DFT results

1. tetragonal YCmV2O8 [I-4m2, tetragonal]: r2SCAN conduction-band density-of-states effective mass 0.71 m0, NC (300 K) 1.5e+19 cm^-3, energy distance to the next-lowest conduction band with the same spin orientation 0.59 eV, absolute energy difference between the majority- and minority-spin conduction band edges 0.10 eV, effective hole mass 12 m0, hole DOS mass mdh 15 m0